Simulation summary

At the r2SCAN, of the electrons alone, at long wavelengths level, Cs2HgF4 (I4/mmm) shows a refr. index of 1.599 and an optical anisotropy Δn of 0.024.
According to r2SCAN, of the electrons alone, at long wavelengths, ruthenium tetraphosphide (C2/c) has a refr. index of 3.955 and an optical anisotropy Δn of 0.334.
According to r2SCAN, of the electrons alone, at long wavelengths, HBO2 (Cc) has a refr. index of 1.640 and an optical anisotropy Δn of 0.088. Experiment gives HBO2 (phase not stated) a refractive index of 1.62 (at 589 nm).
At the r2SCAN, of the electrons alone, at long wavelengths level, LaOF (F-43m) shows a refr. index of 1.882 and an optical anisotropy Δn of 0.000.
According to r2SCAN, of the electrons alone, RbSbS2 (C2/c) has a refr. index of 2.150.
At the r2SCAN, of the electrons alone, at long wavelengths level, NaSnP (P63mc) shows a refr. index of 3.000 and an optical anisotropy Δn of 0.603.
According to r2SCAN, of the electrons alone, at long wavelengths, PbSi2O6 (C2) has a refr. index of 1.779 and an optical anisotropy Δn of 0.091.
According to r2SCAN, of the electrons alone, at long wavelengths, HgSCN (Pnnm) has a refr. index of 2.067 and an optical anisotropy Δn of 0.714.
According to PBEsol, of the electrons alone, at long wavelengths, BeLaB3O7 (Pc) has a refr. index of 1.941 and an optical anisotropy Δn of 0.030.
According to r2SCAN, of the electrons alone, HgLiSbS3 (Cc) has a refr. index of 2.762 and an optical anisotropy Δn of 0.151.
According to r2SCAN, of the electrons alone, at long wavelengths, rock-salt strontium oxide has a refr. index of 1.875 and an optical anisotropy Δn of 0.000. As measured, it has a refractive index of 1.87 (rock-salt, at 589 nm).
At the r2SCAN, of the electrons alone, at long wavelengths level, NbScCa2O6 (C2/m) shows a refr. index of 2.127 and an optical anisotropy Δn of 0.015.
At the LDA, of the electrons alone, at long wavelengths level, VBe2O3F3 (C2) shows a refr. index of 1.677 and an optical anisotropy Δn of 0.089.
At the r2SCAN, of the electrons alone level, ZnAl2Se4 (I-4) shows a refr. index of 2.376 and an optical anisotropy Δn of 0.005.
At the r2SCAN, of the electrons alone, at long wavelengths level, Tl2Na2SiSe4 (C2/c) shows a refr. index of 2.424 and an optical anisotropy Δn of 0.315.
At the r2SCAN, of the electrons alone level, RhCoCu2O4 (C2/m) shows a refr. index of 3.208 and an optical anisotropy Δn of 0.305.
According to r2SCAN, of the electrons alone, at long wavelengths, ThNiS2 (P3m1) has a refr. index of 3.740 and an optical anisotropy Δn of 0.169.
At the r2SCAN, of the electrons alone, at long wavelengths level, calcium metavanadate (C2/m) shows a refr. index of 1.934 and an optical anisotropy Δn of 0.247.
At the r2SCAN, of the electrons alone, at long wavelengths level, ZrMgS2 (P6_3/mmc) shows a refr. index of 3.580 and an optical anisotropy Δn of 1.131.
At the r2SCAN, of the electrons alone, at long wavelengths level, Rb3TaO4 (I-42m) shows a refr. index of 1.597 and an optical anisotropy Δn of 0.005.
At the r2SCAN, of the electrons alone, at long wavelengths level, sodium calcium orthosilicate (P2_13) shows a refr. index of 1.636 and an optical anisotropy Δn of 0.000. Measurements on Na2CaSiO4 (P213) find a refractive index of 1.6 (single crystal, at 589 nm, 298 K).
According to r2SCAN, of the electrons alone, at long wavelengths, Na2BaOsH6 (F-43m) has a refr. index of 2.051 and an optical anisotropy Δn of 0.000.
According to r2SCAN, of the electrons alone, at long wavelengths, CaPO3 (C2/m) has a refr. index of 1.704 and an optical anisotropy Δn of 0.048.
According to r2SCAN, of the electrons alone, at long wavelengths, InAlN2 (Pna21) has a refr. index of 2.345 and an optical anisotropy Δn of 0.068.